Calculated properties

| Compound | Symmetry | System | Functional | Result |
|---|---|---|---|---|
| SiSe | Pnma, No. 62 | - | optB86b-vdW | magnetic moment 0.00 μB/atom |
| Sr3MoO6 | R-3 | temperature: 300, mass of: Sr, mass: 40.1 | Boltzmann equation in r²SCAN, with Sr's mass set to 40.1 | mean lattice thermal conductivity at 300 K by the Boltzmann equation in r2SCAN, with one element's mass changed 5.28 W/(m K); lattice thermal conductivity in its best direction at 300 K by the Boltzmann equation in r2SCAN, with one element's mass changed 5.49 W/(m K); lattice thermal conductivity in its worst direction at 300 K by the Boltzmann equation in r2SCAN, with one element's mass changed 4.88 W/(m K); ratio of the best direction's lattice thermal conductivity to the worst's at 300 K by the Boltzmann equation in r2SCAN, with one element's mass changed 1.13; mean lattice thermal conductivity with one isotope of each element at 300 K by the Boltzmann equation in r2SCAN, with one element's mass changed 5.31 W/(m K); mean width of the phonons, as a share of their frequency, at 300 K by the Boltzmann equation in r2SCAN, with one element's mass changed 2.14 % |
| P2Te3 | R-3m | - | r²SCAN+D4 | shear modulus 23 GPa; Young's modulus 57 GPa |
| (01-11) Fe2Co3Ge surface | P-3m1, No. 164 | - | r2SCAN | surface energy 2.39 J/m2 |